r²SCAN, for the best-conducting or the mean polarisation predicts that Zr6MnZn5 [Immm] (remark: above a zero of ε1 at 0.38 eV that is too damped to count) has an Epl of the lowest plasmon mode (best-conducting or average polarization) of 15.47 eV.

r²SCAN gives Ti2Ag5 [I4/mmm] a net magnetic moment μ of 0.0 μB per atom.